Formula; Case; Functional; Remark; Result
(110) surface of molybdenum with a 2×1 superstructure of oxygen in threefold hollows at half-monolayer coverage; N atom (bonded to 2 H and C, and to Mo of the surface) of intact adsorbed aniline, coverage 0.89 per nm²; PBEsol ΔSCF on r²SCAN+rVV10 geometries; not checked against measurements; core-level N 1s binding-energy shift (relative to N bonded to 2 H and C in gaseous aniline, after adding the adsorbate-free surface's work function) 0.02 eV
AbA BcB-stacked WSe2 bilayer at 0° twist; sites lettered from the bottom, anions in capitals; rev-vdW-DF2 with spin-orbit coupling; not checked against measurements; "valence band splitting at the K point (top two bands) 62 meV; V_top − V_bottom (mean electrostatic potential at each layer's atoms) -50.7 mV"
amorphous InGaZnO4 (cooled at 270 K/ps); "O atom (bonded to 1 In, 1 Ga and 1 Zn; to 1 In, 2 Ga and 1 Zn without the defect; 3.14 Å from the defect) at an O vacancy (charge +2; the missing O was bonded to 1 In and 2 Zn; nearest metals Zn at 1.9 Å, Zn at 2.3 Å, In at 2.4 Å, Zn at 3.3 Å and In at 3.3 Å)"; DFT (r2SCAN); "such values missed their lab check; a learned potential made the glass"; "nuclear quadrupole coupling constant C_Q of ¹⁷O 3.06 MHz; quadrupolar asymmetry 0.34"
gaseous ClO3⁺; singlet, cation of: chlorine trioxide; ωB97X-D3(BJ); -; "distance from the chlorine centre to a ligand oxygen atom 1.391 Å; θ(O–Cl–O) 120 deg"
gas-phase dissociative ionization e⁻ + IrMe(CO)4 → Ir(CO)4 + CH3⁺ + 2 e⁻; -; PBE0-D3(BJ)//ωB97X-D3(BJ); not checked against measurements; thermochemical threshold at 0 K 12.20 eV
the reaction Al(CH3)Cl2* → AlCl2* + CH3* on Al/Rh-terminated RhAl(110); -; RPBE//rev-vdW-DF2; this method puts whole depositions too far uphill; ΔE of reaction with adsorbates at infinite separation 0.04 eV
beta-silicon nitride; Au_i diffusion, path: the lowest for long-range travel along one line, charge -1; hybrid DFT (HSE06); not checked against measurements; "migration barrier 0.17 eV; volume of migration, defined as +∂Em/∂p -0.2 Å³; dE_m/dε for in-plane biaxial strain, (001) plane (ε > 0 in tension) -8 meV/%; change in migration barrier per unit tensile strain, uniaxial stress along [100] -2 meV/%"
Si on Hf's site in a stack of amorphous HfO2 between Ti3AlC(001) electrodes; 3.2 Å from the electrode's outer plane at interface 1, in the amorphous HfO2, at a site bonded to 1 Al + 5 O, 7.2×10¹³ per cm²; LAK; one site in one model; "electrons donated by the defect to the electrode (Bader) -0.25; Bader charge on Si 3.34 e"